Computed values

GGA-PBE gives HfCs4Se4 (P4_2/nmc) (spin-unpolarized) a calculated min. direct gap of 2.55 eV.
HSE gives Mg2SbN3 (P4_2/mnm) a calculated min. direct gap of 2.72 eV.
HSE predicts that NaLi5C3O9 (Pm) has a calculated min. direct gap of 6.63 eV, a mass density of 2.24 g/cc and a formation energy ΔE_cp relative to the most competing phases of 28 meV/atom.
HSE predicts that Rb2SeF6 (Fm-3m) has a calculated min. direct gap of 5.75 eV.